DFT results

We ran DFT-r2SCAN on Ti3GeO [Pm-3m, cubic] and found that its net magnetization is 0.60 μ_B/atom.

When NbFe3 [Pm-3m, cubic] is calculated with DFT-r2SCAN, the net magnetization is 1.20 μ_B/atom.

We ran DFT-r2SCAN on MnSn6 [Cmcm] (at 1 GPa) and found that its net magnetization is 0.52 μ_B/atom.

When MnFeNi4Ga2 [P4/mmm, tetragonal] (+1% uniaxial strain along [001]) is calculated with AM05, the net magnetization is 0.95 μ_B/atom.

When Cu3CdHfO6 [R3m, rhombohedral] is calculated with DFT-PBEsol, the net magnetization is 0.24 μ_B/atom.

We ran DFT-r2SCAN on PuGe2 [C2/c, monoclinic] (+0.75% uniaxial strain along [001]) and found that its net magnetization is 0.00 μ_B/atom.

When Eu2ReTc3 [P6_3/mmc, hexagonal] is calculated with PBE+U, the net magnetization is 2.31 μ_B/atom.

We ran DFT-r2SCAN on PdRu6Sn4 [P3m1, trigonal] and found that its net magnetization is 0.32 μ_B/atom.

We ran DFT-PBEsol on L12 trinickel aluminide (-1% biaxial strain in the (001) plane) and found that its net magnetization is 0.17 μ_B/atom. As measured, unstrained Ni3Al (L12, Pm-3m) has a saturation moment per atom of 0.0575 μB.

When Mo3MnIn2C2 [P3m1, trigonal] is calculated with DFT-r2SCAN, the net magnetization is 0.29 μ_B/atom.

When Mn4AgC2As [P-6m2, hexagonal] is calculated with DFT-r2SCAN, the net magnetization is 1.25 μ_B/atom.

When Mn2Rh3Sb [P-3m1, trigonal] is calculated with PBEsol+SOC, the net magnetization is 1.55 μ_B/atom.

We ran TASK on Ca2MnS3 [C2/m, monoclinic] (at 6 GPa) and found that its net magnetization is 0.00 μ_B/atom.

We ran DFT-r2SCAN on Na2VS2F [C2/m, monoclinic] and found that its net magnetization is 0.00 μ_B/atom.

When W2TiVO8 [Cmmm, orthorhombic] is calculated with DFT-PBEsol (remark: not the ground state), the net magnetization is 0.18 μ_B/atom.

We ran OFR2 on VSTe [R-3m, rhombohedral] and found that its net magnetization is 0.40 μ_B/atom.

We ran DFT-HSE06 on LuMn4Cu3O12 [Im-3, cubic] (remark: doubtful) and found that its net magnetization is 0.50 μ_B/atom.

We ran DFT-PBEsol on LiMgCoPb [F-43m] (on the lattice of LiMgPtPb) and found that its net magnetization is 0.16 μ_B/atom.

We ran DFT (LDA) on Fe3Pd5 [P4/mmm] (-2.4% uniaxial strain along [100]) and found that its net magnetization is 1.28 μ_B/atom.

When Li2NiBr5 [Cm, monoclinic] (+1.6% biaxial strain in the (010) plane) is calculated with DFT-r2SCAN, the net magnetization is 0.00 μ_B/atom.

We ran DFT-PBEsol on MnPd4Cu3Ni [Fmm2] (at 6 GPa) and found that its net magnetization is 0.50 μ_B/atom.

When La2Mn3ZnGe4 [P-4m2, tetragonal] is calculated with WC, the net magnetization is 0.75 μ_B/atom.

When L21 MnPd2In (+3% biaxial strain in the (001) plane) is calculated with DFT-PBEsol, the net magnetization is 1.05 μ_B/atom.

When CoCu7 [P-6m2, hexagonal] is calculated with OFR2, the net magnetization is 0.17 μ_B/atom.

When LaMnAl6 [P4/mmm, tetragonal] (spins alternating (001) planes) is calculated with r2SCAN+rVV10, the net magnetization is 0.00 μ_B/atom.

When MnPd [P4/mmm, tetragonal] is calculated with DFT-r2SCAN (remark: not the ground state), the net magnetization is 2.29 μ_B/atom.

When Sc3TiC2 [P63/mmc] (at 6 GPa) is calculated with DFT-PBEsol, the net magnetization is 0.18 μ_B/atom.

When Rb3MnO4 [I-42m, tetragonal] is calculated with TPSS, the net magnetization is 0.25 μ_B/atom.

We ran WC on RuNi2Pt2Pd [P4/mmm] (-1% biaxial strain in the (001) plane) and found that its net magnetization is 0.22 μ_B/atom.

When Mn5Si2Al [I4/mmm, tetragonal] (on the lattice of Mn5Ga2Al) is calculated with DFT-HSE06, the net magnetization is 1.98 μ_B/atom.

When YNi3Si2 [P6/mmm, hexagonal] (on the lattice of YRh3Si2) is calculated with DFT-PBEsol, the net magnetization is 0.00 μ_B/atom.

We ran DFT-r2SCAN on W4Mn3 [R-3m, rhombohedral] (on the lattice of W4Mo3) and found that its net magnetization is 1.45 μ_B/atom.